Calculated properties

perovskite PrGaO3; r2SCAN shifted to the HSE06 gap (remark: 4f levels left out); energy at which direct absorption first reaches 1 per micrometre: 5.67 eV; theoretical absorption onset relative to the band gap: 0.14 eV; energy at which direct absorption first reaches 10 per micrometre: 6.27 eV; direct contribution to the absorption coefficient at 589 nm: 0.00 per μm; ideal solar cell efficiency for a 0.5 μm thick absorber with direct absorption only: 0.0 %
ZrVB3 [Cmcm, No. 63]; r2SCAN; spectral reflectance R(λ) at 450 nm: 50 %; spectral reflectance R(λ) at 550 nm: 49 %; spectral reflectance R(λ) at 633 nm: 53 %; spectral reflectance R(λ) at 650 nm: 53 %